Calculated properties

1. CaPtCuGe₂ [No. 119]: DFT-PBEsol lowest optical phonon at the zone centre (negative if imaginary) 32.71 cm⁻¹
2. In₄Al₂NSbAs₄ [No. 6]: PET-OMat-S (machine-learned potential) shear modulus (Hill average) 26.79 GPa, Young's modulus (Hill average) 69.11 GPa, highest zone-centre vibration of the computed cell 460.6 cm⁻¹, energy of mixing from In4Al2NSb5 and In4Al2NAs5 in the Pm structure 18.00 meV/atom, Poisson's ratio (Hill average) 0.290, Vickers hardness (empirical estimate) 4.045 GPa
3. TiAg₃ [No. 194], +2% isotropic strain within the (0001) plane: r2SCAN-L (remark: doubtful) volume 18 Å³/atom
4. Cs₃K₂AuSb₂ [No. 166]: optB88-vdW calculated band gap 1.0 eV
5. ZnSnP₂ [No. 115]: DFT-PBEsol calculated band gap 0.5 eV; vs observed: ZnSnP2 (I-42d): band gap = 1.66 eV (298 K, direct)
6. Sn₂Si₃ [No. 12]: DFT-PBEsol volume 25 Å³/atom
7. Ba₄Hf₃PbO₁₂ [No. 123]: DFT-r2SCAN (remark: without LO-TO splitting) top optical phonon 738 cm-1
8. ZrAu₅Sb [No. 123], with the lattice vectors of ZrPt₅Sb: DFT-r2SCAN density of states within about 0.2 eV of the Fermi level 0.459 states/eV per atom
9. MgLaNS [No. 123]: DFT-r2SCAN lowest optical phonon at the zone centre (negative if imaginary) -306.4 cm⁻¹
10. InGeCrF6 [P3]: DFT (LDA) energy of formation -2.3 eV/atom
11. RbLiCdSe₂ [No. 119]: DFT-r2SCAN volume 27 Å³/atom
12. 8H-SiC, ε_[11̄00] = -1.5%, uniaxial: DFT-PBEsol static permittivity 11; vs observed: unstrained SiC (phase not stated): static permittivity = 10 (labelled high frequency)
13. Ca₂AgGaTe₄ [No. 121]: DFT-PBEsol (remark: doubtful: the cell is unstable against strain in DFT) elastic constant C11 35.63 GPa, elastic constant C12 32.49 GPa, elastic constant C13 31.80 GPa, elastic constant C33 52.39 GPa, elastic constant C44 -5.92 GPa
14. Au₂CaSnSe₂Te₂ [No. 5]: DFT-PBEsol mean electron mass 0.25 m_e
15. AgSbSn₂ [No. 123]: DFT (LDA) density of states within about 0.2 eV of the Fermi level 0.520 states/eV per atom, mean Fermi velocity 9.474 10⁵ m/s
16. TiCu₃ [No. 225]: MACE-MPA-0 (machine-learned potential) bulk modulus 143 GPa